Mo₃Al₈ in C2/m, randomly located molybdenum vacancy defects (V_Mo), 22% of Mo sites, equivalent to 6.1 per 100 total lattice sites | DFT-PBEsol | closest Mo···Mo contact 3.23 angstrom | minimum Mo–Al nearest-neighbor distance 2.51 angstrom | closest Al···Al contact 2.50 angstrom